Calculated properties

BeZnTeS (Cm) was studied in mTASK, where its average electron effective mass equals 0.38 mₑ. An isolated sheet of monoclinic SbSeO (No. 5) (3-layer) was studied in PBEsol, where its average electron effective mass equals 0.48 mₑ. Within PBEsol, monoclinic Ga2Al2In3P2As5 (No. 8) is found to have an average electron effective mass of 0.05 mₑ. Mo2S3Te (C2/m) was studied in r2SCAN+D3(BJ) (remark: doubtful), where its average electron effective mass equals 0.83 mₑ. Within r2SCAN+D3(BJ), cubic Fr2TlAlF6 (francium thallium aluminum fluoride) (No. 225) is found to have an average electron effective mass of 1.06 mₑ. Within r²SCAN, monoclinic Ga3Al2NP4 (No. 5) (remark: doubtful) is found to have an average electron effective mass of 0.33 mₑ. Within PBEsol, monoclinic Cu2HfS3 (copper hafnium sulfide) (No. 11) (remark: doubtful) is found to have an average electron effective mass of 0.88 mₑ. orthorhombic B4P3N (No. 44) was studied in M06-SX, where its average electron effective mass equals 0.35 mₑ. Within HSE06, trigonal Ac2S2Te (No. 164) (remark: doubtful) is found to have an average electron effective mass of 0.54 mₑ. Pb3Hg3SeTe4S (Cm) was studied in PBEsol (remark: doubtful), where its average electron effective mass equals 0.35 mₑ. tetragonal CrLaCl2F4 (No. 139) was studied in r2SCAN+rVV10 (remark: doubtful), where its average electron effective mass equals 0.97 mₑ. Within PBEsol, YSeF (P4/nmm) is found to have an average electron effective mass of 0.38 mₑ. monoclinic Fr4NaAg3S4 (francium sodium silver sulfide) (No. 12) was studied in PBEsol, where its average electron effective mass equals 0.63 mₑ. monoclinic Zn4CdSeS3Te (No. 5) was studied in PBEsol, where its average electron effective mass equals 0.11 mₑ. rhombohedral MgHg2ZnTe4 (magnesium mercury zinc telluride) (No. 160) was studied in r²SCAN, where its average electron effective mass equals 0.04 mₑ. monoclinic Cd2Pb8TeS3Se6 (No. 6) was studied in r²SCAN, where its average electron effective mass equals 0.23 mₑ. H2MgHgO2F2 (Pm) was studied in LDA, where its average electron effective mass equals 0.39 mₑ. Within r²SCAN, BaMgGe (Pnma) (remark: doubtful: the gap is so narrow that the bands may be inverted) is found to have an average electron effective mass of 0.47 mₑ. Within HSEsol, orthorhombic K2TaNbO6 (potassium tantalum niobium oxide) (No. 44) is found to have an average electron effective mass of 0.47 mₑ. CaPb2Br6 (C2/m) was studied in MS1, where its average electron effective mass equals 0.59 mₑ. Hg2TeO4 (P2/c) was studied in r2SCAN+D3(BJ), where its average electron effective mass equals 0.22 mₑ. Within HISS, an isolated sheet of monoclinic ZrSSe (No. 10) (2-layer) is found to have an average electron effective mass of 0.41 mₑ. Within r²SCAN, BaCuCrTeS2 (P21/m) (remark: doubtful) is found to have an average electron effective mass of 0.64 mₑ. Mg2Cr2O7 (C2/m) was studied in PBEsol (remark: doubtful), where its average electron effective mass equals 1.92 mₑ. Within r²SCAN, AlGa3P2As2 (P-1) is found to have an average electron effective mass of 0.23 mₑ. orthorhombic Tl2ZnMgCs2F8 (No. 38) was studied in r2SCAN+D3(BJ), where its average electron effective mass equals 0.62 mₑ. monoclinic In2SeS (No. 10) was studied in PBEsol (remark: doubtful), where its average electron effective mass equals 0.19 mₑ. Within LDA, orthorhombic Ag2MgSiS4 (No. 42) is found to have an average electron effective mass of 0.21 mₑ. monoclinic InAlTe3 (indium aluminum telluride) (No. 9) was studied in HSE06, where its average electron effective mass equals 0.26 mₑ. monoclinic K2FeNiCl6 (potassium iron nickel chloride) (No. 5) was studied in r²SCAN, where its average electron effective mass equals 3.94 mₑ. cubic NiCdRbCsF6 (No. 216) was studied in mBJ (remark: not the ground state; doubtful), where its average electron effective mass equals 1.66 mₑ. Within WC, an isolated sheet of monoclinic Sn2HfF8 (tin hafnium fluoride) (No. 12) (1 ML) is found to have an average electron effective mass of 0.91 mₑ.